First-principles data

DFT (r2SCAN) gives PtZn6Ga12 in R-3, rhombohedral a plasma frequency of 5.28 eV, a rms Fermi velocity of 7.73 ×10⁵ m/s, a resistivity times mean free path of 14.5 ×10⁻¹⁶ Ω m², a lowest plasma frequency of 4.97 eV, a highest plasma frequency of 5.86 eV and a resistivity times mean free path along best axis of 12.3 ×10⁻¹⁶ Ω m².
DFT (r2SCAN) predicts that Ti3Zn2Ga2 in Cmmm, orthorhombic has a plasma frequency of 2.46 eV, a rms Fermi velocity of 2.66 ×10⁵ m/s, a resistivity times mean free path of 23.3 ×10⁻¹⁶ Ω m², a lowest plasma frequency of 1.91 eV, a highest plasma frequency of 3.22 eV and a resistivity times mean free path along best axis of 14.2 ×10⁻¹⁶ Ω m².
DFT (r2SCAN) predicts that MgRhZn4 in Pmma has a plasma frequency of 5.47 eV, a rms Fermi velocity of 7.58 ×10⁵ m/s, a resistivity times mean free path of 13.0 ×10⁻¹⁶ Ω m², a lowest plasma frequency of 4.84 eV, a highest plasma frequency of 6.18 eV and a resistivity times mean free path along best axis of 10.8 ×10⁻¹⁶ Ω m².
DFT (r2SCAN) gives Sr8Mg2Au in C2/m, monoclinic a plasma frequency of 2.17 eV, a rms Fermi velocity of 2.84 ×10⁵ m/s, a resistivity times mean free path of 32.5 ×10⁻¹⁶ Ω m², a lowest plasma frequency of 2.07 eV, a highest plasma frequency of 2.26 eV and a resistivity times mean free path along best axis of 29.2 ×10⁻¹⁶ Ω m².
DFT (r2SCAN) predicts that ZrNb2B6 in P6/mmm, hexagonal has a plasma frequency of 6.93 eV, a rms Fermi velocity of 8.18 ×10⁵ m/s, a resistivity times mean free path of 8.68 ×10⁻¹⁶ Ω m², a lowest plasma frequency of 6.92 eV, a highest plasma frequency of 6.94 eV and a resistivity times mean free path along best axis of 8.56 ×10⁻¹⁶ Ω m².
DFT (r2SCAN) predicts that Pd5Si in C2/m, monoclinic has a plasma frequency of 4.11 eV, a rms Fermi velocity of 4.44 ×10⁵ m/s, a resistivity times mean free path of 13.7 ×10⁻¹⁶ Ω m², a lowest plasma frequency of 3.82 eV, a highest plasma frequency of 4.39 eV and a resistivity times mean free path along best axis of 12.3 ×10⁻¹⁶ Ω m².
DFT (r2SCAN) predicts that Zn3Al4 in C2/m has a plasma frequency of 9.38 eV, a rms Fermi velocity of 12.4 ×10⁵ m/s, a resistivity times mean free path of 7.46 ×10⁻¹⁶ Ω m², a lowest plasma frequency of 8.75 eV, a highest plasma frequency of 10.30 eV and a resistivity times mean free path along best axis of 6.51 ×10⁻¹⁶ Ω m².
DFT (r2SCAN) predicts that CrPd4Pt in Pmmm has a plasma frequency of 3.79 eV, a rms Fermi velocity of 2.34 ×10⁵ m/s, a resistivity times mean free path of 9.63 ×10⁻¹⁶ Ω m², a lowest plasma frequency of 3.21 eV, a highest plasma frequency of 4.50 eV and a resistivity times mean free path along best axis of 8.28 ×10⁻¹⁶ Ω m².
DFT (r2SCAN) gives CaAu9Bi2 in P6_3/mmc, hexagonal a plasma frequency of 3.37 eV, a rms Fermi velocity of 5.70 ×10⁵ m/s, a resistivity times mean free path of 25.6 ×10⁻¹⁶ Ω m², a lowest plasma frequency of 3.37 eV, a highest plasma frequency of 3.39 eV and a resistivity times mean free path along best axis of 25.2 ×10⁻¹⁶ Ω m².
DFT (r2SCAN) gives Fe2NiGa in I4/mmm, tetragonal a plasma frequency of 6.00 eV, a rms Fermi velocity of 4.01 ×10⁵ m/s, a resistivity times mean free path of 8.03 ×10⁻¹⁶ Ω m², a lowest plasma frequency of 5.86 eV, a highest plasma frequency of 6.26 eV and a resistivity times mean free path along best axis of 8.01 ×10⁻¹⁶ Ω m².
DFT (r2SCAN) predicts that BaNi in Cmcm, orthorhombic has a plasma frequency of 2.08 eV, a rms Fermi velocity of 3.42 ×10⁵ m/s, a resistivity times mean free path of 41.2 ×10⁻¹⁶ Ω m², a lowest plasma frequency of 1.79 eV, a highest plasma frequency of 2.34 eV and a resistivity times mean free path along best axis of 30.2 ×10⁻¹⁶ Ω m².
DFT (r2SCAN) gives La2PtCuAs2O2 in P-4m2, tetragonal a plasma frequency of 3.66 eV, a rms Fermi velocity of 5.28 ×10⁵ m/s, a resistivity times mean free path of 20.0 ×10⁻¹⁶ Ω m², a lowest plasma frequency of 0.55 eV, a highest plasma frequency of 4.46 eV and a resistivity times mean free path along best axis of 13.5 ×10⁻¹⁶ Ω m².
DFT (r2SCAN) predicts that LaAgGa2 in Pnma, orthorhombic has a plasma frequency of 1.24 eV, a rms Fermi velocity of 3.67 ×10⁵ m/s, a resistivity times mean free path of 123 ×10⁻¹⁶ Ω m², a lowest plasma frequency of 0.99 eV, a highest plasma frequency of 1.40 eV and a resistivity times mean free path along best axis of 98.7 ×10⁻¹⁶ Ω m².
r²SCAN+rVV10 gives Y2Ti2O5Te2 in I4/mmm, tetragonal a plasma frequency of 1.38 eV, a rms Fermi velocity of 2.75 ×10⁵ m/s, a resistivity times mean free path of 75.6 ×10⁻¹⁶ Ω m², a lowest plasma frequency of 0.05 eV, a highest plasma frequency of 1.70 eV and a resistivity times mean free path along best axis of 50.5 ×10⁻¹⁶ Ω m².
DFT (r2SCAN) gives Y4Ir3Au in P4/mmm a plasma frequency of 5.18 eV, a rms Fermi velocity of 6.72 ×10⁵ m/s, a resistivity times mean free path of 13.6 ×10⁻¹⁶ Ω m², a lowest plasma frequency of 5.10 eV, a highest plasma frequency of 5.22 eV and a resistivity times mean free path along best axis of 13.2 ×10⁻¹⁶ Ω m².
DFT (r2SCAN) gives HfZr2Pd2Cu2As4 in Pm, monoclinic a plasma frequency of 2.12 eV, a rms Fermi velocity of 2.82 ×10⁵ m/s, a resistivity times mean free path of 33.1 ×10⁻¹⁶ Ω m², a lowest plasma frequency of 1.92 eV, a highest plasma frequency of 2.40 eV and a resistivity times mean free path along best axis of 27.8 ×10⁻¹⁶ Ω m².
r²SCAN+rVV10 predicts that BiSb4S8 in F-43m, cubic has a plasma frequency of 1.08 eV, a rms Fermi velocity of 1.21 ×10⁵ m/s and a resistivity times mean free path of 55.3 ×10⁻¹⁶ Ω m².
DFT (r2SCAN) gives MgRh4Zn2Sn in R-3m a plasma frequency of 5.45 eV, a rms Fermi velocity of 7.47 ×10⁵ m/s, a resistivity times mean free path of 13.0 ×10⁻¹⁶ Ω m², a lowest plasma frequency of 5.13 eV, a highest plasma frequency of 5.60 eV and a resistivity times mean free path along best axis of 12.5 ×10⁻¹⁶ Ω m².
DFT (r2SCAN) predicts that ordered Ba0.75Ca0.25 in Immm, orthorhombic has a plasma frequency of 0.75 eV, a rms Fermi velocity of 1.75 ×10⁵ m/s, a resistivity times mean free path of 168 ×10⁻¹⁶ Ω m², a lowest plasma frequency of 0.66 eV, a highest plasma frequency of 0.84 eV and a resistivity times mean free path along best axis of 144 ×10⁻¹⁶ Ω m².
DFT (r2SCAN) gives Y4Pd2In5 in P2/m, monoclinic a plasma frequency of 3.79 eV, a rms Fermi velocity of 4.91 ×10⁵ m/s, a resistivity times mean free path of 18.6 ×10⁻¹⁶ Ω m², a lowest plasma frequency of 2.95 eV, a highest plasma frequency of 4.88 eV and a resistivity times mean free path along best axis of 11.6 ×10⁻¹⁶ Ω m².
DFT (r2SCAN) predicts that Sr3Pt3Zn2 in Cmcm, orthorhombic has a plasma frequency of 2.97 eV, a rms Fermi velocity of 4.72 ×10⁵ m/s, a resistivity times mean free path of 28.0 ×10⁻¹⁶ Ω m², a lowest plasma frequency of 2.54 eV, a highest plasma frequency of 3.20 eV and a resistivity times mean free path along best axis of 22.7 ×10⁻¹⁶ Ω m².
r²SCAN+rVV10 predicts that Y6As2PTe3 in C2/m, monoclinic has a plasma frequency of 3.21 eV, a rms Fermi velocity of 5.32 ×10⁵ m/s, a resistivity times mean free path of 26.9 ×10⁻¹⁶ Ω m², a lowest plasma frequency of 2.38 eV, a highest plasma frequency of 3.72 eV and a resistivity times mean free path along best axis of 20.5 ×10⁻¹⁶ Ω m².
DFT (r2SCAN) gives CrMn2 in P63/mmc a plasma frequency of 1.16 eV, a rms Fermi velocity of 1.17 ×10⁵ m/s, a resistivity times mean free path of 49.2 ×10⁻¹⁶ Ω m², a lowest plasma frequency of 1.03 eV, a highest plasma frequency of 1.22 eV and a resistivity times mean free path along best axis of 46.7 ×10⁻¹⁶ Ω m².
DFT (r2SCAN) gives Ti8ON4 in P-4m2, tetragonal a plasma frequency of 2.82 eV, a rms Fermi velocity of 2.41 ×10⁵ m/s, a resistivity times mean free path of 17.1 ×10⁻¹⁶ Ω m², a lowest plasma frequency of 2.77 eV, a highest plasma frequency of 2.91 eV and a resistivity times mean free path along best axis of 16.6 ×10⁻¹⁶ Ω m².